Bi₂PtO₄ (space group C2/c, monoclinic)
functional: r2SCAN+rVV10
ΔE_f: -1.06 eV atom⁻¹

Hg3Si5Te12 (space group R3), no spin
functional: PBE
ΔE_f: -0.06 eV atom⁻¹

SnVF₈ (space group Cmmm, orthorhombic)
functional: r2SCAN+rVV10
ΔE_f: -2.90 eV atom⁻¹

B20 cobalt monosilicide (space group P2₁3, cubic), spin-restricted
functional: r2SCAN
ΔE_f: -0.48 eV atom⁻¹
measured: CoSi (P213): formation enthalpy -100 kJ/mol (298 K)

ZnWO₃(TeO₃) (space group P3, trigonal)
functional: r2SCAN
ΔE_f: -1.70 eV atom⁻¹

Ba₃Y₄O₉ (space group R32, rhombohedral)
functional: PBE
ΔE_f: -3.18 eV atom⁻¹

zinc cyanamide (ZnCN₂) (space group P6₃/mmc, hexagonal)
functional: r2SCAN+D4
ΔE_f: -0.12 eV atom⁻¹

SrOs₂P₂ (space group I4/mmm, tetragonal)
functional: r2SCAN
ΔE_f: -0.76 eV atom⁻¹